Calculated properties

rutile-type TiO2 with 1 Si substituted for Ti per 8 formula units, (001) layer, -2% equibiaxial strain, C2/m monodomain, rutile aristotype axes a ≤ b, constant-strain conditions at 0 K
functional: LDA
remark: the same calculation in r2SCAN+rVV10 missed its lab check; undoped rutile TiO2 comes out much too soft
lowest principal static k-value: 70.8
second-largest principal static dielectric constant: 87.7
static dielectric constant εs (largest principal component): 103

SrTiO3-based perovskite alloy with 1 Al on the Ti sublattice and 1 F on the O sublattice per 8 formula units, most stable configuration found, fully relaxed, P1 symmetry, pseudocubic a ≤ b ≤ c, clamped single-domain values at 0 K
functional: LDA
remark: the same calculation in r2SCAN+rVV10 missed its lab check; the cell is polar, so this may be a frozen ferroelectric's response; omits the quantum motion that keeps real SrTiO3 non-polar
lowest principal static k-value: 141
second-largest principal static dielectric constant: 149
static dielectric constant εs (largest principal component): 167

anatase TiO2 with 1 Sr for Ti and 2 Ta for Ti in 16 formula units, lowest arrangement found, stress-free, space group C2, the ideal anatase cell's axes a ≤ b, single domain at 0 K and fixed strain
functional: LDA
remark: the same calculation in r2SCAN+rVV10 missed its lab check
lowest principal static k-value: 25.1
second-largest principal static dielectric constant: 45.9
static dielectric constant εs (largest principal component): 48.2

rutile TiO2 supercell (8 formula units) with 1 Al substituting for Ti and 1 F for O, lowest-energy ordering found, (110) film commensurate with its RuO2 substrate, monoclinic Cm, ideal rutile axes chosen so that a ≤ b, single domain, mechanically clamped response at 0 K
functional: r²SCAN+rVV10 with PBEsol's Born charges and ε∞
remark: this method missed its lab check; the cell is polar, so this may be a frozen ferroelectric's response; undoped rutile TiO2 comes out much too soft
lowest principal static k-value: 72.1
second-largest principal static dielectric constant: 93.3
static dielectric constant εs (largest principal component): 186

superlattice of alternating rutile TiO2 and GeO2 layers in the (100) orientation, P2/m, 5:1 cation planes per period, zero-stress geometry, ideal rutile frame, monodomain, fixed strain, 0 K
functional: LDA
remark: the same calculation in r2SCAN+rVV10 missed its lab check; undoped rutile TiO2 comes out much too soft
lowest principal static k-value: 57.4
second-largest principal static dielectric constant: 87.4
static dielectric constant εs (largest principal component): 218

TiO2 anatase, (112) thin film, -1% in-plane biaxial strain, C2/c, ideal anatase setting with a ≤ b, single domain, clamped cell, 0 K
functional: LDA
remark: the same calculation in r2SCAN+rVV10 missed its lab check
lowest principal static k-value: 26.6
second-largest principal static dielectric constant: 50.1
static dielectric constant εs (largest principal component): 53.5

rutile cell of 8 TiO2 formula units in which 1 Er and 1 Ta occupy Ti sites, clamped single-domain crystal at 0 K, lowest-energy atomic arrangement found, optimized at zero stress, space group Cm, referred to ideal rutile axes a ≤ b
functional: r²SCAN+rVV10 with PBEsol's Born charges and ε∞
remark: this method missed its lab check; a very soft mode makes the permittivity uncertain along one axis; the cell is polar, so this may be a frozen ferroelectric's response; undoped rutile TiO2 comes out much too soft
lowest principal static k-value: 100
second-largest principal static dielectric constant: 113
static dielectric constant εs (largest principal component): 327

perovskite-structured SrHfO3, film orientation (001), biaxial strain +2%, space group Pnma (No. 62), pseudocubic frame with a ≤ b, single domain, temperature 0 K, constant strain
functional: r²SCAN+rVV10 with PBEsol's Born charges and ε∞
remark: not checked against measurements
lowest principal static k-value: 25.7
second-largest principal static dielectric constant: 31.1
static dielectric constant εs (largest principal component): 45.8

perovskite-structured NaTaO3, (001) thin film, +1% in-plane biaxial strain, P21/m, pseudocubic setting with a ≤ b, single domain, clamped cell, 0 K
functional: r²SCAN+rVV10 with PBEsol's Born charges and ε∞
remark: this method missed its lab check; a very soft mode makes the permittivity uncertain normal to the film; the soft mode is very sensitive to the pseudopotentials
lowest principal static k-value: 91.9
second-largest principal static dielectric constant: 223
static dielectric constant εs (largest principal component): 1210

SrTiO3-based perovskite alloy with 1 Sc on the Ti sublattice and 1 F on the O sublattice per 4 formula units, most stable configuration found, fully relaxed, P1 symmetry, pseudocubic a ≤ b ≤ c, clamped single-domain values at 0 K
functional: PBEsol
remark: the same calculation in r2SCAN+rVV10 missed its lab check; a very soft mode makes the permittivity uncertain along one axis; functionals disagree on how polar it is; the cell is polar, so this may be a frozen ferroelectric's response; omits the quantum motion that keeps real SrTiO3 non-polar
lowest principal static k-value: 68.2
second-largest principal static dielectric constant: 75.6
static dielectric constant εs (largest principal component): 152

Ruddlesden-Popper phase Ca3Zr2O7, (001) film at +2% biaxial strain, space group Cmc21, the ideal Ruddlesden-Popper cell's axes a ≤ b, single domain at 0 K and fixed strain
functional: LDA
remark: not checked against measurements
lowest principal static k-value: 20.8
second-largest principal static dielectric constant: 31.5
static dielectric constant εs (largest principal component): 32.5

anatase TiO2 with 2 Lu for Ti and 1 O vacancy in 16 formula units, lowest arrangement found, stress-free, space group P1, the ideal anatase cell's axes a ≤ b, single domain at 0 K and fixed strain
functional: r²SCAN+rVV10 with PBEsol's Born charges and ε∞
remark: this method missed its lab check; a very soft mode makes the permittivity uncertain along one axis; functionals disagree on whether it's polar; the cell is polar, so this may be a frozen ferroelectric's response
lowest principal static k-value: 22.9
second-largest principal static dielectric constant: 59.5
static dielectric constant εs (largest principal component): 118

anatase-phase TiO2 with tantalum substituting for 4 of the titanium atoms and 1 titanium vacancy in 16 formula units, most stable configuration found, cell and ions fully relaxed, C2 symmetry, ideal anatase axes (a ≤ b), single-domain response at fixed strain, T = 0 K
functional: PBEsol
remark: the same calculation in r2SCAN+rVV10 missed its lab check; a very soft mode makes the permittivity uncertain along one axis; functionals disagree over twofold along one direction; functionals disagree on whether it's polar
lowest principal static k-value: 24.9
second-largest principal static dielectric constant: 177
static dielectric constant εs (largest principal component): 209

La-doped rutile TiO2 with 4 La replacing Ti and 2 O vacancies per 8 formula units, lowest arrangement found, stress-free, space group Cc, the ideal rutile cell's axes a ≤ b, single domain at 0 K and fixed strain
functional: r²SCAN+rVV10 with PBEsol's Born charges and ε∞
remark: this method missed its lab check; the rutile cell is probably only metastable; the rutile cell is partly reconstructed; undoped rutile TiO2 comes out much too soft
lowest principal static k-value: 19.1
second-largest principal static dielectric constant: 19.4
static dielectric constant εs (largest principal component): 31.3

rutile-type TiO2 with 2 substitutional Al on the Ti sublattice and 1 vacancy on the O sublattice per 16-formula-unit cell, lowest arrangement found, (101) film strained 50% of the way to the lattice of SnO2, space group P1, the ideal rutile cell's axes, single domain at 0 K and fixed strain
functional: PBEsol
remark: the same calculation in r2SCAN+rVV10 missed its lab check; the rutile cell can't hold a distortion that may lower it; for one orientation of the dopants; the cell is polar, so this may be a frozen ferroelectric's response; undoped rutile TiO2 comes out much too soft
lowest principal static k-value: 52.0
second-largest principal static dielectric constant: 105
static dielectric constant εs (largest principal component): 151

rutile-type TiO2 with 1 substitutional Al on the Ti sublattice and 1 interstitial H per 8-formula-unit cell, most stable configuration found, (110)-oriented film coherently strained on MoO2, P1 symmetry, axes of the ideal rutile cell with a ≤ b, monodomain, 0 K, fixed strain
functional: r²SCAN+rVV10 with PBEsol's Born charges and ε∞
remark: this method missed its lab check; undoped rutile TiO2 comes out much too soft
lowest principal static k-value: 32.4
second-largest principal static dielectric constant: 49.7
static dielectric constant εs (largest principal component): 67.8

anatase TiO2 supercell of 12 formula units with 2 Ti replaced by Gd and 1 O vacancy, most stable configuration found, cell and ions fully relaxed, P1 symmetry, ideal anatase axes (a ≤ b), single-domain response at fixed strain, T = 0 K
functional: r²SCAN+rVV10 with PBEsol's Born charges and ε∞
remark: this method missed its lab check; the anatase cell is partly reconstructed
lowest principal static k-value: 24.5
second-largest principal static dielectric constant: 26.9
static dielectric constant εs (largest principal component): 37.1

SrHfO3 (perovskite, 8 f.u.) with Ga-for-Hf substitution (×2) and O vacancy (×1), lowest arrangement found, stress-free, space group Amm2, pseudocubic axes a ≤ b ≤ c, single domain at 0 K and fixed strain
functional: r²SCAN+rVV10 with PBEsol's Born charges and ε∞
remark: this method missed its lab check
lowest principal static k-value: 21.0
second-largest principal static dielectric constant: 27.7
static dielectric constant εs (largest principal component): 30.6

rutile TiO2 with 1 Y for Ti and 1 interstitial H in 16 formula units, lowest arrangement found, stress-free, space group P1, the ideal rutile cell's axes a ≤ b, single domain at 0 K and fixed strain
functional: r²SCAN+rVV10 with PBEsol's Born charges and ε∞
remark: this method missed its lab check; the rutile cell can't hold a distortion that may lower it; the cell is polar, so this may be a frozen ferroelectric's response; undoped rutile TiO2 comes out much too soft
lowest principal static k-value: 171
second-largest principal static dielectric constant: 231
static dielectric constant εs (largest principal component): 287

rutile-type TiO2 with 2 substitutional Dy on the Ti sublattice and 1 vacancy on the O sublattice per 16-formula-unit cell, configuration: lowest energy found, geometry: stress-free, space group: P1, axes: ideal rutile with a ≤ b, single domain, 0 K, fixed strain
functional: r²SCAN+rVV10 with PBEsol's Born charges and ε∞
remark: this method missed its lab check; the rutile cell is partly reconstructed; the rutile cell can't hold a distortion that may lower it; the cell is polar, so this may be a frozen ferroelectric's response; undoped rutile TiO2 comes out much too soft
lowest principal static k-value: 35.9
second-largest principal static dielectric constant: 79.8
static dielectric constant εs (largest principal component): 135

perovskite-type SrHfO3 co-doped on the Hf sublattice with 1 Al and 1 Nb per 8 formula units, lowest arrangement found, stress-free, space group P-1, pseudocubic axes a ≤ b ≤ c, single domain at 0 K and fixed strain
functional: LDA
remark: the same calculation in r2SCAN+rVV10 missed its lab check
lowest principal static k-value: 28.9
second-largest principal static dielectric constant: 29.4
static dielectric constant εs (largest principal component): 58.5

Ti-site-substituted SrTiO3 in the perovskite structure (1 Ge per 8 f.u.), stress-free R-3 reference state, axes apc ≤ bpc ≤ cpc, monodomain at 0 K, fixed-strain boundary conditions
functional: r²SCAN+rVV10 with PBEsol's Born charges and ε∞
remark: this method missed its lab check; a very soft mode makes the permittivity uncertain along one axis; functionals disagree over twofold along one direction; functionals disagree on whether it's polar; its symmetry isn't settled; omits the quantum motion that keeps real SrTiO3 non-polar
lowest principal static k-value: 482
second-largest principal static dielectric constant: 482
static dielectric constant εs (largest principal component): 540

rutile-type TiO2 with 2 substitutional Al on the Ti sublattice and 1 vacancy on the O sublattice per 16-formula-unit cell, P1 configuration, lowest in energy of those found, (100) film with biaxial strain η = +1%, ideal rutile setting, single domain at T = 0 K and constant strain
functional: LDA
remark: the same calculation in r2SCAN+rVV10 missed its lab check; the rutile cell can't hold a distortion that may lower it; the cell is polar, so this may be a frozen ferroelectric's response; undoped rutile TiO2 comes out much too soft
lowest principal static k-value: 66.4
second-largest principal static dielectric constant: 122
static dielectric constant εs (largest principal component): 830

rutile TiO2 with 1 Al for Ti and 1 Ta for Ti in 8 formula units, lowest arrangement found, (101) film clamped to the lattice of RuO2, space group P1, the ideal rutile cell's axes, single domain at 0 K and fixed strain
functional: r²SCAN+rVV10 with PBEsol's Born charges and ε∞
remark: this method missed its lab check; for one orientation of the dopants; undoped rutile TiO2 comes out much too soft
lowest principal static k-value: 71.2
second-largest principal static dielectric constant: 84.5
static dielectric constant εs (largest principal component): 148